{"compound": "La4IrO7", "space_group": "C2/m", "system": "pressure: 6 GPa", "method": "DFT-PBEsol", "calculated band gap [eV]": 0.00}
{"compound": "Cu2CdGeTe4", "space_group": "Ama2", "method": "SOGGA11", "remark": "doubtful: it includes the strain energy of another functional's geometry", "energy of formation [eV per atom]": -0.09}
{"compound": "ZnAl2C", "space_group": "R-3m", "method": "DFT-r2SCAN", "density [g/cm³]": 3.729, "mean distance to the nearest neighbour [Å]": 2.172, "lattice constant a [Å]": 3.087, "lattice constant c [Å]": 21.26, "mean distance from the Zn site to its 2 nearest neighbours [Å]": 2.517}
{"compound": "TaMoIr6", "space_group": "P-6m2", "method": "DFT-r2SCAN", "density of states within about 0.2 eV of the Fermi level [states/eV per atom]": 0.462}
{"compound": "HfFeAl5", "space_group": "P4/mmm", "system": "pressure: 10 GPa", "method": "DFT-r2SCAN", "calculated band gap [eV]": 0.00}
{"compound": "Ru2IrO6", "space_group": "P-3m1", "system": "(0001) biaxial strain, ε = -0.8%", "method": "HSEsol+SOC", "density of states within about 0.2 eV of the Fermi level [states/eV per atom]": 0.268}
{"compound": "Ge2Cu3ZnO6", "space_group": "P4mm", "system": "with the lattice vectors of Ge2Sn3ZnO6", "method": "r²SCAN+rVV10", "remark": "doubtful", "largest spin moment on one atom [μB]": 0.253}
{"compound": "ordered Ag2In0.5Ga0.5", "space_group": "Cmcm", "system": "(100) biaxial strain, ε = -1.5%", "method": "PET-OMAD-S (machine-learned potential)", "volume [Å³ per atom]": 17.3}
{"compound": "La2Au6In", "space_group": "Fm-3m", "system": "on the lattice of Sr2Au6In", "method": "DFT (LDA)", "remark": "doubtful", "density of states within about 0.2 eV of the Fermi level [states/eV per atom]": 0.542}
{"compound": "La4RhAg2In", "space_group": "R-3m", "system": "(0001) biaxial strain, ε = +3%", "method": "DFT-r2SCAN", "strain normal to the (0001) plane [%]": -2.195}
{"compound": "hcp Cu", "space_group": "P63/mmc", "method": "DFT (LDA)", "remark": "without LO-TO splitting", "top optical phonon [cm⁻¹]": 279}
{"compound": "CuAs2O6", "space_group": "P-1", "system": "-2.4% axial strain in the [010] direction", "method": "PBEsol+SOC", "largest spin moment on one atom [μB]": 0.576, "largest orbital moment on one atom, in size [μB]": 0.042}
{"compound": "Hf5Mn4Cu", "space_group": "P4/mmm", "system": "+2.4% axial strain in the [110] direction", "method": "SOGGA", "density of states within about 0.2 eV of the Fermi level [states/eV per atom]": 1.207, "largest spin moment on one atom [μB]": 0.000}
{"compound": "C3H6N2S", "space_group": "P21/c", "system": "at 1 GPa", "method": "r²SCAN+D3(BJ)", "remark": "doubtful: the cells may differ in a second way, such as a distortion that only some of them made, so their differences needn't come from the stated change", "lowest optical phonon at the zone centre (negative if imaginary) [cm⁻¹]": -54.26}
{"compound": "Cs3TaSe4", "space_group": "I-42m", "method": "DFT-r2SCAN", "calculated smallest direct gap [eV]": 2.602}
{"compound": "Ti6CrOsRu4", "space_group": "Immm", "method": "DFT-PBEsol", "net moment [μB per atom]": 0.02}